Calculated properties

The reaction Ru(C6H6)(chd·H)* + H2 → RuH(C6H6)* + chd·H2 on a-HfO2 (6.7 OH/nm²) bearing O-Ru(C6H6)(chd·H)* formed by O-H* + Ru(C6H6)(chd) → O-Ru(C6H6)(chd·H)* (1.19 nm² supercell) was studied in r²SCAN+rVV10 (remark: one patch of a glass that a learned potential made; other bonds change too), where its newly formed Ru-H bond length in the product equals 1.61 Å. The reaction [C7H8N]* + Ru(EtCp)2 → EtCp* + [C7H8N]Ru(EtCp) (Ru(EtCp)2 = bis(ethylcyclopentadienyl)ruthenium) at a full inhibitor layer of p-toluidine (bound by toluidine → C7H8N* + ½ H2; 5.6 per nm²), less one molecule per cell, on bare TiN(100) (1.78 nm² cell, gas at 10 Pa) was studied in transition-state theory on r²SCAN+rVV10 (remark: not checked against measurements; a surface atom is drawn up, over an unknown barrier; an inhibitor lifts off the surface, over an unknown barrier; from a constrained structure, not a true saddle; its electronic state is in doubt; the final products' energy is unknown; with estimated vibrations), where its log10(r_net / s⁻¹) per site at 150 °C, competing reactions neglected equals -77.5, its log10(r_net / s⁻¹) per site at 250 °C, competing reactions neglected equals -62.9 and its log10(r_net / s⁻¹) per site at 350 °C, competing reactions neglected equals -52.9. Within transition-state theory on r²SCAN+rVV10, the reaction Mo(CO)6 → Mo(CO)5* + CO on α-cristobalite SiO2(101) with 4.9 Si-H per nm² (1.63 nm² cell, gas at 10 Pa) (remark: this method missed its lab check on sticking probabilities; a lower path may exist; the saddle may be that of another motion) is found to have a log10(r_net / s⁻¹) per site at 150 °C, competing reactions neglected of -14.0, a log10(r_net / s⁻¹) per site at 250 °C, competing reactions neglected of -11.2, a log10(r_net / s⁻¹) per site at 350 °C, competing reactions neglected of -9.3 and a log10(r_net / s⁻¹) per site at 450 °C, competing reactions neglected of -7.8. The reaction MoCl5 → MoCl4* + Cl* on 0.25 ML O(hcp)/Ru(0001) in the (2×2) phase (lateral cell area 1.01 nm², under 10 Pa of gas) was studied in transition-state theory on r²SCAN+rVV10 (remark: this method missed its lab check on sticking probabilities), where its log10(r_net / s⁻¹) per site at 150 °C, competing reactions neglected equals 4.2, its log10(r_net / s⁻¹) per site at 250 °C, competing reactions neglected equals 4.1, its log10(r_net / s⁻¹) per site at 350 °C, competing reactions neglected equals 4.1 and its log10(r_net / s⁻¹) per site at 450 °C, competing reactions neglected equals 3.9. The reaction [C8H17S]* + HfCp(NMe2)3 → NMe2* + [C8H17S]Hf(C5H5)(NMe2)2 (HfCp(NMe2)3 = (cyclopentadienyl)tris(dimethylamido)hafnium) at a full inhibitor layer of 1-octanethiol (bound by OctSH → C8H17S* + ½ H2; 6.1 per nm²), less one molecule per cell, on clean W(110) surface (lateral cell area 1.48 nm², under 10 Pa of gas) was studied in transition-state theory on rev-vdW-DF2//r²SCAN+rVV10 (remark: not checked against measurements; an inhibitor lifts off the surface, over an unknown barrier; from a constrained structure, not a true saddle; the final products' energy is unknown; with estimated vibrations), where its log10(r_net / s⁻¹) per site at 150 °C, competing reactions neglected equals -81.1, its log10(r_net / s⁻¹) per site at 250 °C, competing reactions neglected equals -67.0 and its log10(r_net / s⁻¹) per site at 350 °C, competing reactions neglected equals -57.4. Within r²SCAN+rVV10, H2 adsorbed on a full inhibitor layer of butyl(dimethylamino)dimethylsilane (bound by SiMe2(nBu)(NMe2) → SiC8H20N* + ½ H2; 1.3 per nm²) on bare Cu(111) (1.48 nm² cell) is found to have a dipole moment change per cell upon adsorption (positive end outward = positive) of 0.00 e Å, an adsorbate-induced work function shift of 0.00 eV, a zero-point energy correction to the adsorption energy of 0.05 eV and a harmonic adsorption entropy at 250 °C and 1 bar of -70 J/(mol K).